RhAl [Pm-3m], Cu impurity, element-rich limits at μi = μi(pure element) or where a vacancy formation energy reaches zero, other compounds neglected; optB86b-vdW on r²SCAN geometries (remark: the same calculation in r2SCAN missed its lab check; this route is in doubt); Q (V_Rh mechanism, equilibrium, Rh-rich, from the most stable site) 7.56 eV; activation energy for Rh-vacancy-mediated diffusion at equilibrium under Al-rich conditions, referenced to the most stable site 3.22 eV